First-principles data

gallium(III) nitride, interstitial Ni atom (Niᵢ), charge +1, spin 1/2, about Cs symmetry, nucleus: Ga with 4 N at 1.90 to 2.10 Å and 1 Ni at 2.31 Å, 2.31 Å from the atom with the most spin, mean of 2 alike
functional: hybrid DFT (HSE06)
remark: the isotropic part lacks core polarization
principal value of A(⁶⁹Ga) closest to zero: -28.0 MHz
⁶⁹Ga principal hyperfine coupling constant (second largest in magnitude): -35.9 MHz
largest-magnitude principal value of the ⁶⁹Ga hyperfine tensor: -37.8 MHz